First-principles data

monoclinic Bi₃SbS₄F₄ (space group Pm)
functional: HSE06+D3(BJ)
remark: doubtful: the cell and its end members may not have kept one structure
ΔH_mix relative to BiSF (Pnma) and SbSF (Pnma): 1.446 meV per atom

rhombohedral PbSb₂S₄ (space group R3̄m)
functional: DFT-HSE06
calculated electronic band gap: 0.98 eV
experiment: PbSb2S4 (zinkenite, F5_6 orthorhombic, Pnma): band gap = 1.13 eV (300 K, photoconductivity spectra)